DFT results

Calculations on Ni2PtO4 (P4122) with r2SCAN+U yield a magnetic moment of 0.00 μB per atom.
Calculations on RbTiCdAs2 (#67) with r2SCAN meta-GGA yield a density of 4.73 g/cm³, an energy above competing phases of 57 meV/atom and a cohesive energy of 3.14 eV/atom.